Computed values

We ran r²SCAN+rVV10 on NbF4 in I4/mmm and found that its average partial charge on niobium by Bader partitioning is 2.76 e and its average partial charge on fluorine by Bader partitioning is -0.69 e.
We ran r²SCAN+rVV10 on AlGePo in R-3m and found that its absolute value of the nuclear quadrupole coupling constant of germanium is 34.6 MHz, its highest pure quadrupole resonance frequency of germanium is 5.76 MHz, its zz component of the Po electric-field-gradient tensor in its principal axis system is -14.9 ×10²¹ V/m² and its EFG asymmetry parameter η at the Po site is 0.00.
We ran r²SCAN+rVV10 on Sr6Sn2NS in Fm-3m, #225 and found that its average atomic basin volume of strontium from Bader analysis is 21.7 Å³, its average atomic basin volume of tin from Bader analysis is 66.6 Å³, its average atomic basin volume of nitrogen from Bader analysis is 20.2 Å³ and its average atomic basin volume of sulfur from Bader analysis is 31.6 Å³.
We ran DFT-r2SCAN on Nb6NiIr in Pm-3, #200 and found that its σ_abs/V for a small spherical nanoparticle in water at λ = 400–700 nm is 9.0 μm²/μm³ and its σ_abs/V for a small spherical nanoparticle in water at λ = 700–1350 nm is 2.7 μm²/μm³.